Computed values

At the r2SCAN meta-GGA level, Li5Sr3CuSi3O12 (space group P2_1, no. 4) shows a total magnetic moment per atom of 0.00 μ_B/atom.
At the r2SCAN meta-GGA level, Au3InSb2 (space group I4/mmm) shows a total magnetic moment per atom of 0.00 μ_B/atom.